tetragonal (P42/nmc) HfO₂:In with In at a cation-site fraction of 6.25% and compensating V_O at an O-site fraction of 1.56% (clamped to the polar phase's (001) plane at 0% biaxial strain, in its own lowest orientation, one quasi-random Hf30In2O63 cell) was studied in HSE06 on r2SCAN+rVV10 geometries (remark: not checked against measurements; the tetragonal cell is distorted, and is tetragonal only on average), where its highest occupied energy level vs. that of the ferroelectric Pca2_1 film, aligned on the anions equals -0.05 eV and its ΔE_CBM vs polar Pca21 film (anion alignment) equals 0.04 eV. A Zn atom (bonded to 4 O and 1 H; to 4 O without the defect; 1.74 Å from the defect) at interstitial H (charge -1; as H on metal; nearest metals Zn at 1.7 Å, Zn at 1.7 Å, Zn at 2.2 Å, Zn at 2.8 Å and Zn at 3.4 Å) in amorphous Ga-Zn oxide (Ga:Zn = 1:5) was studied in DFT-r2SCAN (remark: such values missed their lab check; a learned potential made the glass; usually not the lowest form at this charge), where its ⁶⁷Zn NQCC (C_Q) equals 13.4 MHz and its asymmetry parameter η of the electric field gradient tensor equals 0.64. A random O atom in amorphous 1:3:6 indium-gallium-zinc oxide (defect-free) was studied in r2SCAN with a full core hole (remark: such values missed their lab check; a learned potential made the glass), where its O K-edge absorption onset averaged over the 9 sites bonded to 1 Ga and 2 Zn (0.25 Mb threshold, 1 eV broadening, calibrated to the measured ZnO peak) equals 532.24 eV, its O K-edge absorption onset averaged over the 9 sites bonded to 1 Ga and 3 Zn (0.25 Mb threshold, 1 eV broadening, calibrated to the measured ZnO peak) equals 532.54 eV, its O K-edge absorption onset averaged over the 3 sites bonded to 1 In and 2 Ga (0.25 Mb threshold, 1 eV broadening, calibrated to the measured ZnO peak) equals 532.59 eV, its photon energy at which the O K-edge absorption cross-section rises to 0.25 Mb (mean of the 6 sites where the absorber is bonded to 1 In, 1 Ga and 1 Zn, 1 eV broadening, calibrated on the experimental ZnO peak) equals 532.07 eV, its photon energy at which the O K-edge absorption cross-section rises to 0.25 Mb (mean of the 7 sites where the absorber is bonded to 1 In, 1 Ga and 2 Zn, 1 eV broadening, calibrated on the experimental ZnO peak) equals 532.07 eV and its O K-edge absorption onset averaged over the 3 sites bonded to 1 In and 2 Zn (0.25 Mb threshold, 1 eV broadening, calibrated to the measured ZnO peak) equals 531.55 eV. Within harmonic transition-state theory on optB88-vdW//rev-vdW-DF2, the reaction Ru(Me-amd)2(CO)2* → Ru(CH3NC(CH3)NCH2)(Me-amd)(CO)2* + H* on Ru(0001) precovered with 12.6 Si per nm² (1.59 nm² cell, Me-amd: N,N'-dimethylacetamidinate) (remark: the same calculation in rev-vdW-DF2 missed its lab check on clean surfaces' barriers; the layer has a lower arrangement that the search missed; the surface itself rearranges; the search may have missed a lower arrangement of the layer) is found to have a log₁₀ of the surface reaction probability per collision from the gas phase at 300 °C of -2.3. Within PBEsol on r2SCAN geometries, Pd migration by the vacancy mechanism in ZrN (space group Fm-3m) (on N's site, paired with a vacancy of N) (remark: not checked against measurements; activation energies built on it missed their lab check) is found to have a 3D migration barrier of 3.41 eV and a highest saddle-point energy for solute jumps, relative to the most stable solute–vacancy pair of 2.52 eV. Molybdenum at the titanium position (Mo_Ti) in rutile titanium(IV) oxide (space group P4₂/mnm, tetragonal) (net spin 1 μB at charge +1 and 2 μB at charge 0) was studied in HSE06 + one-dimensional multiphonon theory (remark: depends on the cell's size; other routes probably dominate; such values missed their lab check badly, and real capture can be far faster), where its direct NMP electron capture cross section, 300 K, charge state +1 equals 6.9e-17 cm², its direct NMP electron capture cross section, 150 K, charge state +1 equals 1.1e-16 cm², its direct NMP electron capture cross section, 450 K, charge state +1 equals 4.9e-17 cm², its nonradiative electron capture coefficient at 300 K, direct multiphonon emission, for a center initially in charge state +1 equals 8.5e-10 cm³/s and its apparent activation energy for thermally activated electron capture, from σn(T) near 300 K, capture at charge +1 equals -0.02 eV. RP-phase Sr₅Ti₄O₁₃ with 1 Ca_Sr per 2 f.u. (stress-free, space group P1, the ideal Ruddlesden-Popper cell's axes a ≤ b) was studied in DFT (LDA) (remark: the same calculation in PBEsol on the r2SCAN+rVV10 structure missed its lab check), where its ε∞ along a equals 5.87, its optical dielectric constant along the b axis equals 5.88 and its ε^∞_cc equals 5.69. Within optB88-vdW//rev-vdW-DF2, the reaction Si2H6* → 2 SiH3* on Si-terminated PtSi(011) (axes b < a < c) precovered with 3.8 CH3 per nm² (1.58 nm² cell) (remark: the same calculation in rev-vdW-DF2 missed its lab check on clean surfaces' barriers) is found to have an energy barrier for the surface reaction from the adsorbed initial state of 0.77 eV, a reverse activation barrier from the separately adsorbed products of 2.11 eV, an ETS − E(gas-phase reactant) of 0.22 eV and a difference in gas-referenced transition-state energy between the covered and clean surfaces (covered − clean) of 0.02 eV. the NiAl(100) surface reaction AlH₂(N(CH₃)₂) → AlH₂ + N(CH₃)₂ (Al termination, all species adsorbed) was studied in optB88-vdW//rev-vdW-DF2 (remark: this method puts whole depositions too far uphill), where its reaction energy with each species adsorbed separately equals 0.09 eV. Within r2SCAN+rVV10, a 4-atom Ta cluster on Rh(111) (lowest form found, unreacted with the surface) (remark: this method missed its lab check; the slab's magnetism may be an artefact) is found to have an energy gain per atom on clustering of isolated adatoms (positive if clustering is favorable) of -0.24 eV, a dissociation energy for loss of one atom as an isolated adatom of -0.09 eV, an E_f/atom, referenced to the bulk metal of 0.46 eV, an E_bind per atom, free-atom reference (positive = stable) of 7.85 eV and a fragmentation energy into adsorbed clusters of 2 and 2 atoms of -0.10 eV. Within RPBE, diffusion of the interstitial H along the Σ3 (112)[1-10] symmetric tilt grain boundary in L12 Al3Sc (remark: not checked against measurements) is found to have an energy barrier to migration along [1-10] of 0.51 eV, an energy barrier to migration along [11-1] of 0.63 eV, a lowest activation energy for migration along the boundary minus that in the bulk of 0.36 eV and a migration barrier in the easiest direction minus the bulk's, plus the segregation energy of -0.32 eV. Within HSE06 ΔSCF on r2SCAN geometries, a Zn atom (neighbours O at 2.01, 2.01 and 2.04 Å; H at 1.68 Å; nearest metal Zn at 2.79 Å; 1.68 Å from the defect) at an O vacancy holding one H (charge +1; as H on metal; the missing O was bonded to 2 In and 2 Zn; nearest metals Zn at 1.9 Å, In at 2.1 Å, Zn at 2.6 Å, In at 3.0 Å and In at 3.6 Å) in amorphous In-Zn-O with In:Zn = 1:1 (remark: not checked against measurements; a learned potential made the glass; without the cell's charged background, about 0.2 eV higher per unit of positive charge) is found to have a ΔEB(Zn 2p) with respect to the pristine-film Zn average of 0.13 eV. Within r2SCAN ΔSCF, magnesium at the aluminum position complexed with hafnium at the aluminum position (Mg_Al–Hf_Al) in AlN (aluminium nitride) (charge 0, atom: Mg with 4 N at 1.99 to 2.07 Å, part of the defect) (remark: such values missed their lab check, which had only other elements; the frozen core may make Mg's shifts 10 to 20% too large) is found to have a Mg 2p core-level binding energy shift relative to substitutional Mg on the Al site in charge state -1 of 0.59 eV, an initial-state contribution to the Mg 2p core-level shift relative to substitutional Mg on the Al site in charge state -1 of 0.61 eV and a Mg 2p XPS shift due to final-state effects (referenced to magnesium substituting for aluminum in the -1 charge state) of -0.02 eV. Within LAK on r2SCAN geometries, an H atom (of a hydroxyl; nearest O at 0.966 and 2.19 Å; its O has Ga at 1.88 Å (which has 5 O), Zn at 2.09 Å (5 O)) at interstitial H (charge -1; as a hydroxyl; nearest metals Ga at 2.4 Å, Zn at 2.7 Å, Ga at 2.7 Å, Ga at 3.0 Å and Zn at 3.1 Å) in amorphous Ga-Zn-O with Ga:Zn = 2:1 (remark: such values missed their lab check, which had only other elements; a learned potential made the glass; metals trap two of the electrons) is found to have a ²H quadrupole coupling constant C_Q of 0.297 MHz and an asymmetry parameter η of the electric field gradient tensor of 0.03. the reaction Mo(CH2CHCH2)Cp(CO)2* → MoCp(CO)2* + CH2CHCH2* on Mo(110) precovered with 4.6 O per nm² (1.75 nm² cell) was studied in r2SCAN+rVV10//rev-vdW-DF2 (remark: the same calculation in rev-vdW-DF2 missed its lab check on clean surfaces' barriers; any barrier to entering the layer is left out), where its ETS − E(gas-phase reactant) equals -4.88 eV. outward silicon transport at the (111)-oriented iridium surface (1.7 Si atoms/nm², from its most stable site 2.15 to 4.3 Å deep to that on the surface) was studied in BEEF-vdW on rescaled rev-vdW-DF2 geometries (remark: not checked against measurements; metastable, as a structure with a displaced host atom lies over 1 eV lower; the saddle leads to a state with a displaced host atom; not the effective barrier, as the route passes a lower minimum that would trap the atom), where its saddle-point energy relative to the initial site, ZPE not included equals 0.04 eV. An In atom (neighbours O at 2.08, 2.12, 2.23, 2.33 and 2.35 Å; nearest metal Ga at 2.83 Å; 3.31 Å from the defect) with the most spin in its sphere at an O vacancy holding one H (charge 0; as H on metal; the missing O was bonded to 1 In, 2 Ga and 1 Zn; nearest metals Ga at 1.8 Å, Zn at 2.1 Å, In at 2.3 Å, Ga at 2.4 Å and In at 3.3 Å) in glassy InGaZnO₄ was studied in LAK on r2SCAN geometries (remark: a learned potential made the glass; it may ionize in a larger cell; this form is never the stable one in HSE06), where its s contribution to the local spin moment in the PAW sphere equals 0.111 electrons, its p-orbital spin population in the atom's PAW sphere equals 0.059 electrons and its d-projected spin population within the atomic PAW sphere equals 0.005 electrons. An O atom (neighbours Ga at 1.82 Å (which has 4 O), In at 2.08 Å (5 O), In at 2.11 Å (4 O); 2.57 Å from the defect) at an O vacancy (charge 0; the missing O was bonded to 2 In and 1 Ga; nearest metals In at 1.3 Å, In at 1.9 Å, Ga at 2.6 Å, Zn at 3.1 Å and In at 3.9 Å) in amorphous 4:1:1 indium-gallium-zinc oxide was studied in LAK on r2SCAN geometries (remark: such values missed their lab check; a learned potential made the glass), where its ¹⁷O QCC (C_Q) equals 5.44 MHz and its asymmetry parameter η of the electric field gradient tensor equals 0.17. The etch step (*Cl)(*SbCl)GaCl2 → the surface without it + GaCl3(g) (GaCl3 leaving; once the site has reacted with 3 Cl2) on bare GaSb(110) (1.58 nm² cell) was studied in rev-vdW-DF2//r2SCAN+rVV10 (remark: not checked against measurements; it's only for a move to another site; other bonds change too), where its surface reaction energy before product desorption equals -1.10 eV. Al on Si's site in 4H-SiC (space group P63mc) (on the hexagonal site of Si, net spin 1 μB at charge 0 and 0 μB at charge -1) was studied in DFT-HSE06 (remark: such values missed their lab check), where its effective vibrational energy ħΩ of the charge 0 state along the 0/-1 configuration coordinate equals 42 meV. Within DD-r2SCAN, germanium at the gallium position complexed with carbon at the oxygen position (Ge_Ga–C_O) in monoclinic gallium sesquioxide (in its lowest form at each charge) (remark: not checked against measurements) is found to have a V_rel (q = -1, EF = VBM) of 7.7 Å3, a relaxation volume at charge -1, Fermi level at the bottom of the conduction band of 0.5 Å3, a change in formation energy per unit tensile biaxial strain in the (001) plane for charge state -1 with the Fermi level at the valence band maximum of -159 meV/% and a linear coefficient of E_f(ε) for uniaxial stress in the [100] direction, ε > 0 in tension, charge state -1, εF at the VBM of -67 meV/%. Within harmonic transition-state theory on rev-vdW-DF2, the reaction Al(N(CH3)2)2(Cp)* → Al(N(CH3)2)(Cp)* + N(CH3)2* on Al/Cu-terminated η2-CuAl(001) (axes b < c < a) (remark: this method missed its lab check on barriers; an adsorbate's ring lies on the surface, and has nearly left its metal) is found to have a log₁₀ of the forward rate constant kf (s⁻¹) at 200 °C of 6.7, a log₁₀ of the forward rate constant kf (s⁻¹) at 300 °C of 8.3 and a log₁₀ of the forward rate constant kf (s⁻¹) at 400 °C of 9.3. Within BEEF-vdW on rev-vdW-DF2 geometries, an ordered monolayer of the thiol C4H10S (R-SH → RS* + H*, R = butyl, H* on a surface anion) on bare (110)-oriented RuO₂ surface (3.4 molecules per nm², 2 per cell) (remark: not checked against measurements; r2SCAN+rVV10's magnetism here may be an artefact; without spin, though the layer may be magnetic) is found to have a reaction energy per molecule relative to the uncoated surface and gas-phase molecules (negative = favorable) of -1.80 eV. WS₂ (tungsten(IV) sulfide) (space group P6₃/mmc, hexagonal) (2H polytype, in shear on (0001) along [2-1-10], other stresses relaxed) was studied in r2SCAN+rVV10, where its normal strain εn across the shear plane at γ = 8.8% equals 1.3 % and its normal strain εn across the shear plane at γ = 10.5% equals 1.7 %. Silicon at the hafnium position complexed with scandium at the hafnium position (Si_Hf–Sc_Hf) in baddeleyite-type hafnium(IV) oxide (in its lowest form at each charge) was studied in DFT-r2SCAN (remark: the supercell may bias an open shell's anisotropy; not checked against measurements), where its change in formation energy per unit tensile biaxial strain in the (001) plane for charge state -2 with the Fermi level at the valence band maximum equals -67 meV/% and its linear coefficient of E_f(ε) for uniaxial stress in the [100] direction, ε > 0 in tension, charge state -2, εF at the VBM equals -129 meV/%. Within binary-encounter-Bethe (BEB) theory on G0W0 levels//ωB97X-D3(BJ), gaseous Y(OH)(OiPr)2 (name: hydroxodiisopropoxoyttrium) (remark: not checked against measurements) is found to have an electron-impact TICS at 70 eV of 28.4 Å², an electron-impact TICS at 100 eV of 27.9 Å², an electron-impact TICS at 200 eV of 22.5 Å², an electron-impact TICS at 500 eV of 13.4 Å² and an electron-impact TICS at 1000 eV of 8.15 Å². the aqueous equilibrium [Pb(C3H2O4)(H2O)3] + 2 H2O ⇌ [Pb(C3H2O4)(OH)(H2O)4]⁻ + H⁺ (ligand, in any protonation state: malonate) was studied in ωB97M-V/SMD//B3LYP-D4 with 12 explicit outer waters (remark: this method missed its lab check; the method's mean absolute error on like measurements is 1.6 log units), where its acidity constant pK_a at 25 °C equals 9.8 and its standard Gibbs energy of reaction (ΔrG°) at 25 °C equals 56.0 kJ/mol. Within ωB97X-D3(BJ), the gas-phase ligand exchange WH3Br2 + AlH3 → WH4Br + AlH2Br is found to have a ΔS_rxn at 298 K and 1 bar of 19.2 J/(mol K) and a ΔZPVE from reactants to products of 2.8 kJ/mol. Within DFT-HSE06, an indium vacancy defect complexed with selenium at the phosphorus position (Vac_In–Se_P) in InP (indium monophosphide) (charge -1, spin 1/2, about Cs symmetry, nucleus: In with 4 P at 2.53 to 2.60 Å, 6.39 Å from the atom with the most spin, mean of 2 alike) is found to have a net unpaired spin inside the atomic Voronoi polyhedron of 0.006 electrons, an atomic s spin population ρs (PAW sphere) of 0.001 electrons, a p-orbital spin population in the atom's PAW sphere of 0.005 electrons and a d-orbital spin population in the atom's PAW sphere of 0.001 electrons. Within DD-PBE0 on r2SCAN geometries, interstitial Rh in amorphous Ta₂O₅ (Fermi level at mid-gap) (remark: not checked against measurements; a learned potential made the glass) is found to have a ground-state charge state of 3 e. Within PBEsol on r2SCAN geometries, vacancy-assisted rhodium migration in ZrSi₂ (zirconium disilicide) (space group Cmcm, orthorhombic) (on Si's site, paired with a vacancy of Si, axes c < a < b) (remark: the same calculation in r2SCAN missed its lab check) is found to have a Q at fixed vacancy concentration of 1.72 eV. The reaction HI(g) → I(surface) + 1/2 H2(g) on clean p(2×2)-reconstructed Si(100) surface with asymmetric (buckled) dimers after uptake of 13.5 I atoms/nm² (1.18 nm² cell) was studied in RPBE//r2SCAN+rVV10 (remark: r2SCAN+rVV10 missed its lab check on metals; a rebuilt layer, which a real surface needn't reach), where its mean reaction energy between zero coverage and this coverage equals -0.44 eV.